First-principles data

ScAlN₂ (space group P3m1) by MACE-MPA-0 (machine-learned potential) → elastic constant C44 50.17 GPa, Poisson's ratio (Hill average) 0.340, longitudinal speed of sound in a polycrystal 8.487 km/s, transverse speed of sound in a polycrystal 4.176 km/s, elastic Debye temperature 601.6 K